Q: What does DFT (LDA) give for Ag3Pd2Ni3 (space group C2, monoclinic)?
A: The density of states within about 0.4 eV of the Fermi level is 1.389 states/eV per atom, the spin polarisation near the Fermi level is -41.49 % and the largest spin moment on one atom is 0.476 μB.

Q: What does PET-OMAD-S (machine-learned potential) give for a neutral Nb vacancy (site 1 of 2) in Nb2WSe2Te4 (space group P3m1) (36-atom cell, from the pure elements) (remark: doubtful: it includes the strain energy of another functional's geometry)?
A: The formation energy is 2.7 eV.